Computed values

bare Cu(111), inhibitor layer of acetone (bound by acetone → C3H5O* + ½ H2), 1.48 nm² cell, 0.7 molecules per nm² | r²SCAN+rVV10 | fraction of the surface covered by the molecules' van der Waals spheres: 0.17 | diameter of the widest opening: 9.1 Å | mean height of the molecules' top atoms above the surface: 4.0 Å
bare Mo(110), inhibitor layer of (dimethylamino)trimethylsilane (bound by SiMe3(NMe2) → SiC5H14N* + ½ H2), 1.54 nm² cell, 0.7 molecules per nm² | r²SCAN+rVV10 | fraction of the surface covered by the molecules' van der Waals spheres: 0.28 | diameter of the widest opening: 7.6 Å | mean height of the molecules' top atoms above the surface: 5.4 Å
bare TiN(100), inhibitor layer of butyltrihydroxysilane (bound by Si(nBu)(OH)3 → SiC4H11O3* + ½ H2), 1.78 nm² cell, 0.6 molecules per nm² | r²SCAN+rVV10 (remark: its electronic state is in doubt) | fraction of the surface covered by the molecules' van der Waals spheres: 0.24 | diameter of the widest opening: 9.3 Å | mean height of the molecules' top atoms above the surface: 4.4 Å
bare W(110), inhibitor layer of benzotriazole (bound by benzotriazole → C6H5N3*), 1.48 nm² cell, 0.7 molecules per nm² | r²SCAN+rVV10 (remark: sensitive to the site) | fraction of the surface covered by the molecules' van der Waals spheres: 0.30 | diameter of the widest opening: 7.4 Å | mean height of the molecules' top atoms above the surface: 2.9 Å
methylated amorphous SiO2 as a model for SiOCH, with 2.8 Si–CH3 nm⁻² and 1.4 OH nm⁻², full inhibitor layer of bis(dimethylamino)dimethylsilane (bound by SiMe2(NMe2)2 + H* → SiC4H12N* + C2H7N), lateral cell area 1.45 nm², 0.7 molecules per square nanometre | r²SCAN+rVV10 (remark: another form might fill its gaps; one patch of a glass that a learned potential made; the slab may have a lower form) | fraction of the surface covered by the molecules' van der Waals spheres: 0.26 | diameter of the widest opening: 9.1 Å | mean height of the molecules' top atoms above the surface: 3.2 Å
bare ruthenium(0001), inhibitor layer of butylphosphonic acid (bound by BuPO3H2 → PC4H10O3* + ½ H2), lateral cell area 1.57 nm², 0.6 molecules per square nanometre | r²SCAN+rVV10 | fraction of the surface covered by the molecules' van der Waals spheres: 0.25 | diameter of the widest opening: 8.4 Å | mean height of the molecules' top atoms above the surface: 5.7 Å
OH-terminated amorphous HfO2 (6.7 OH nm⁻²), inhibitor layer of phenylphosphonic acid (bound by PhPO3H2 + OH* → PC6H5O3* + H* + H2O), lateral cell area 1.19 nm², 0.8 molecules per square nanometre | r²SCAN+rVV10 (remark: one patch of a glass that a learned potential made; the first product reacted further) | fraction of the surface covered by the molecules' van der Waals spheres: 0.29 | diameter of the widest opening: 7.6 Å | mean height of the molecules' top atoms above the surface: 4.4 Å